DFT results

| formula | system | method | remark | result |
|---|---|---|---|---|
| Nb_Li defect at the (112̄0) 180° domain wall in R3c LiNbO₃ | Y wall, defect charge +4 e, site (0.25, 0.25, 0.25) of the paraelectric rhombohedral parent cell, A_wall = 82 Å² per defect | PBEsol on r2SCAN+rVV10 geometries | not checked against measurements | barrier for the same area of wall without the defect 0.172 eV |
| H-covered GaN(0001) | reaction H* + H* → H2(g) (recombinative desorption) at two neighbouring top atoms (Al-H and Ga-H), H on three top atoms in four, 1.05 nm² cell | RPBE//r2SCAN+rVV10 | r2SCAN+rVV10 missed its lab check on barriers | activation barrier 1.78 eV; reverse barrier (from the adsorbed products) 0.03 eV; overall barrier (largest rise from any state to a later one, desorption included) 1.79 eV |